We ran HSE06 hybrid DFT on the (110) orthorhombic AuGa surface (Pnma) (6.2 Å film) (remark: doubtful: it includes the strain energy of another functional's geometry) and found that its surface energy is 0.8 J/m2.